Formula; Space group; Case; Method; Surface energy [J/m2]
BaSnF6; R-3; (10-10) surface; r²SCAN; 0.4
(1 2 1) orthorhombic B₂NiTaV surface; Imm2; spin polarization neglected; r²SCAN; 3.5